Simulation summary

## ordered Cd0.75Mg0.25Se0.5S0.5 [#160], 2/2 superlattice
BLYP results
calculated band-gap energy: 1.08 eV

## Ir3Rh3Sn2 [#166], 1/1 superlattice
DFT-LDA results
calculated band-gap energy: 0.00 eV

## In2Ga2AsPSb2 [P2], 2 + 2 superlattice
HSE06 hybrid DFT results
calculated band-gap energy: 0.37 eV

## Sc2SeSF2 [#99], 1/1 superlattice
HISS+SOC results
calculated band-gap energy: 1.79 eV